First-principles data

Crystal  Symmetry  Case  Functional  Remark  Result
MgSeO4  I-4  N substituting for O, 1 in 16  GGA-PBEsol  doubtful  calculated largest spacing between adjacent energy levels near the Fermi level 2.277 eV
Bi<sub>2</sub>O<sub>2</sub>ClBr  P4mm  -  LAK  -  calculated largest spacing between adjacent energy levels near the Fermi level 3.019 eV; calculated electronic gap between occupied and empty levels 3.019 eV
Ag<sub>3</sub>PSe<sub>4</sub>  Pmn2<sub>1</sub>  substitutional S on the Se site (site 1 of 3), 1/16 substitution  r2SCAN meta-GGA  -  calculated largest spacing between adjacent energy levels near the Fermi level 0.853 eV; calculated electronic gap between occupied and empty levels 0.853 eV
CsAgBr<sub>2</sub>Cl  I4/mmm  neutral Br-on-Ag antisite (4-fold site), 30 atoms per supercell  HSE12  -  calculated largest spacing between adjacent energy levels near the Fermi level 2.401 eV; calculated electronic gap between occupied and empty levels 0.000 eV; largest atomic spin magnetic moment 0.197 μ_B